{"formula": "TiN/AlN/TiN stack in short circuit ((0001)-oriented wurtzite film, Ti-terminated (111) electrodes)", "case": "8 cation planes thick, rock-salt TiN strained to fit the film, abrupt single-domain model, with 1/3 N added for each outermost cation at its top interface, polarized toward the top interface, at the interface that the polarization points toward", "xc": "r2SCAN+rVV10", "remark": "not checked against measurements", "areal density of contacts from the film's N to the electrode's Ti [per nm²]": 12.0, "shortest length of contacts from the film's N to the electrode's Ti [Å]": 1.98, "mean length of contacts from the film's N to the electrode's Ti [Å]": 1.99, "areal density of contacts from the film's Al to the electrode's Ti [per nm²]": 36.0, "shortest length of contacts from the film's Al to the electrode's Ti [Å]": 3.31, "mean length of contacts from the film's Al to the electrode's Ti [Å]": 3.33}